formula & system & functional & remark & stable charge with the Fermi level at the VBM of 4H-SiC [e] & stable charge with the Fermi level at the CBM of 4H-SiC [e] \\
\hline
interstitial O near the interface of Al2O3 on 4H-SiC(0001) & 0.5 Å into the amorphous Al2O3 from interface 2, the C face, (000-1), of 4H-SiC against Al2O3, bonded to 3 Al at charge 0, bonded to 4 Al at charge -2 & DFT-HSE06 & one site in one model; shallow levels aren't counted; includes a wider rearrangement of the stack; the defect moves or rebonds away from this site; its depth differs with its charge & 0.00 & -2 \\
Si on C's site near the interface of nitrided SiO2 on 4H-SiC(11-20) & 3.8 Å into the 4H-SiC from interface 2, at a site bonded to 4 Si & DFT-HSE06 & one site in one model; shallow levels aren't counted & 1 & 0.00 \\